According to r2SCAN, Y2MnCoGe2C (Cm) has a plasma energy of 1.86 eV, a root-mean-square Fermi velocity of 2.19 ×10⁵ m/s, an electrical resistivity times electron MFP of 34.4 ×10⁻¹⁶ Ω m², a minimum unscreened plasma frequency of 1.11 eV, a largest principal plasma frequency of 2.30 eV and a resistivity × MFP along the best axis of 23.2 ×10⁻¹⁶ Ω m².

According to r2SCAN, D019 YMg3 (P63/mmc) has a plasma energy of 3.69 eV, a root-mean-square Fermi velocity of 4.03 ×10⁵ m/s, an electrical resistivity times electron MFP of 16.3 ×10⁻¹⁶ Ω m², a minimum unscreened plasma frequency of 3.57 eV, a largest principal plasma frequency of 3.74 eV and a resistivity × MFP along the best axis of 16.3 ×10⁻¹⁶ Ω m².

At the r2SCAN level, La6CoRh2Pt (R3) shows a plasma energy of 2.34 eV, a root-mean-square Fermi velocity of 2.87 ×10⁵ m/s, an electrical resistivity times electron MFP of 27.7 ×10⁻¹⁶ Ω m², a minimum unscreened plasma frequency of 2.29 eV, a largest principal plasma frequency of 2.44 eV and a resistivity × MFP along the best axis of 27.0 ×10⁻¹⁶ Ω m².

According to r2SCAN, La3Ni4Ge4 (Immm) has a plasma energy of 3.17 eV, a root-mean-square Fermi velocity of 3.18 ×10⁵ m/s, an electrical resistivity times electron MFP of 16.8 ×10⁻¹⁶ Ω m², a minimum unscreened plasma frequency of 2.65 eV, a largest principal plasma frequency of 3.40 eV and a resistivity × MFP along the best axis of 13.9 ×10⁻¹⁶ Ω m².